Calculated properties

* adsorbate-free Al(111) surface, ordered monolayer of the thiol C18H38S (R-SH → RS* + ½ H2, R = octadecyl), 1-molecule cell, 3.63 molecules/nm²: optB88-vdW on rev-vdW-DF2 geometries (remark: not checked against measurements; noisy by about 0.05 eV) work function of the uncoated surface 4.23 eV